First-principles data

According to r2SCAN+rVV10, BaTb₂S₄ (space group Pnma, orthorhombic) has a dNN(Tb–S) of 2.71 Å and a dNN(Ba–S) of 3.19 Å.

According to r²SCAN, Ta₆NiRh (space group Pm-3, cubic) has a shortest Ta–Ta distance of 2.55 Å, a dNN(Ta–Ni) of 2.85 Å and a dNN(Ta–Rh) of 2.85 Å.

According to r²SCAN, K₃Sc₃TiS₈ (space group R-3m, rhombohedral) has a dNN(Ti–S) of 2.48 Å, a dNN(Sc–S) of 2.58 Å and a dNN(K–S) of 3.14 Å.

At the r²SCAN level, Ac₂UO₆ (space group Immm, orthorhombic) shows a dNN(U–O) of 2.14 Å and a dNN(Ac–O) of 2.52 Å.

At the r2SCAN+rVV10 level, NaCa2ScTe4 (space group P2/m) shows a dNN(Sc–Te) of 2.95 Å, a dNN(Na–Te) of 3.07 Å and a dNN(Ca–Te) of 3.09 Å.

According to r2SCAN+rVV10, MnV2S6 (space group C2/m) has a dNN(Mn–S) of 2.32 Å and a dNN(V–S) of 2.32 Å.

According to r²SCAN, Hf₃Ni₂Zn₉ (space group Immm, orthorhombic) has a shortest Zn–Zn distance of 2.45 Å, a dNN(Ni–Zn) of 2.49 Å, a dNN(Hf–Ni) of 2.64 Å and a dNN(Hf–Zn) of 2.85 Å.

At the r²SCAN level, ScNi₂RhB (space group P4/mmm, tetragonal) shows a dNN(Ni–B) of 1.95 Å, a dNN(Rh–B) of 2.03 Å and a dNN(Sc–Rh) of 2.76 Å.

At the r²SCAN level, Nb₂Al₃ (space group Fdd2, orthorhombic) shows a shortest Al–Al distance of 2.61 Å and a dNN(Nb–Al) of 2.71 Å.

At the r²SCAN level, Nb₄Ru₄Ir₅ (space group I4/m, tetragonal) shows a shortest Ru–Ru distance of 2.62 Å and a dNN(Nb–Ir) of 2.68 Å.

At the r2SCAN+rVV10 level, K3Pu3SbSe8 (space group R-3m) shows a dNN(Sb–Se) of 2.87 Å, a dNN(Pu–Se) of 2.88 Å and a dNN(K–Se) of 3.28 Å.

According to r²SCAN, Ti₄Rh₃Zn (space group P4/mmm, tetragonal) has a dNN(Ti–Rh) of 2.65 Å and a dNN(Ti–Zn) of 2.78 Å.

At the r²SCAN level, Ag₂Mn₃S₆ (space group C2/m, monoclinic) shows a dNN(Mn–S) of 2.38 Å and a dNN(Ag–S) of 2.52 Å.

At the r²SCAN level, Ba2Au2Zn3 (space group C2/m) shows a dNN(Au–Zn) of 2.68 Å and a dNN(Ba–Au) of 3.35 Å.

According to r2SCAN+rVV10, Li2SrNpBr8 (space group P-1) has a dNN(Li–Br) of 2.49 Å, a dNN(Np–Br) of 2.73 Å and a dNN(Sr–Br) of 2.99 Å.

According to r2SCAN+rVV10, NH₄At₂ (space group P4₂/nmc, tetragonal) has a dNN(N–H) of 1.03 Å and a dNN(H–At) of 2.73 Å.

According to r²SCAN, ordered Sr₀.₅Ca₀.₅Al₂O₄ (space group Imm2, orthorhombic) has a dNN(Al–O) of 1.74 Å, a dNN(Ca–O) of 2.39 Å and a dNN(Sr–O) of 2.59 Å.

According to r²SCAN, TbHoN₂ (space group R-3m, rhombohedral) has a dNN(Ho–N) of 2.43 Å and a dNN(Tb–N) of 2.45 Å.

At the r²SCAN level, WRuIr₂ (space group Ama2, orthorhombic) shows a shortest Ir–Ir distance of 2.69 Å, a shortest Ru–Ru distance of 2.69 Å and a dNN(W–Ru) of 2.69 Å.

According to r²SCAN, W (space group Pm-3n) has a shortest W–W distance of 2.53 Å.

At the r²SCAN level, LaHf₂Co₉ (space group R-3m, rhombohedral) shows a shortest Co–Co distance of 2.38 Å, a dNN(Hf–Co) of 2.81 Å and a dNN(La–Co) of 2.87 Å.

At the r2SCAN+rVV10 level, C₇H₇NO₅S (space group P-1, triclinic) shows a dNN(C–H) of 1.08 Å, a dNN(O–N) of 1.22 Å, a shortest C–C distance of 1.38 Å, a dNN(C–O) of 1.40 Å and a dNN(O–S) of 1.43 Å.

At the r²SCAN level, Sr2BiTaO6 (space group P4mm) shows a dNN(Ta–O) of 1.85 Å, a dNN(Bi–O) of 2.22 Å and a dNN(Sr–O) of 2.56 Å.

According to r2SCAN+U, NiIrTeO6 (space group P-31c) has a dNN(Te–O) of 1.96 Å, a dNN(Ir–O) of 1.99 Å and a dNN(Ni–O) of 2.12 Å.

According to r²SCAN, Y5ScAg4 (space group P4/mmm) has a dNN(Y–Ag) of 3.12 Å and a dNN(Y–Sc) of 3.47 Å.

At the r2SCAN+U level, K₂NaPuCl₆ (space group P2₁/c, monoclinic) shows a dNN(Pu–Cl) of 2.72 Å, a dNN(Na–Cl) of 2.78 Å and a dNN(K–Cl) of 3.13 Å.

At the r²SCAN level, Pd₂RuF₈ (space group C2/m, monoclinic) shows a dNN(Ru–F) of 1.88 Å and a dNN(Pd–F) of 2.15 Å.

At the r²SCAN level, BaAuZn (space group P-6m2, hexagonal) shows a dNN(Au–Zn) of 2.67 Å and a dNN(Ba–Au) of 3.50 Å.

According to r²SCAN, Ca₂LaGaO (space group P4/mmm, tetragonal) has a dNN(Ca–O) of 2.39 Å, a dNN(La–O) of 2.52 Å and a dNN(La–Ga) of 3.38 Å.

At the r²SCAN level, VFePt₂ (space group P4/mmm, tetragonal) shows a dNN(V–Pt) of 2.68 Å and a shortest Fe–Fe distance of 2.71 Å.

At the r²SCAN level, Ni₆Al₂B (space group Fm-3m, cubic) shows a dNN(Ni–B) of 1.89 Å and a dNN(Ni–Al) of 2.57 Å.

At the r²SCAN level, Ca₂IrPd₃Si₄ (space group P-4m2, tetragonal) shows a dNN(Ir–Si) of 2.43 Å, a dNN(Pd–Si) of 2.43 Å and a dNN(Ca–Pd) of 3.11 Å.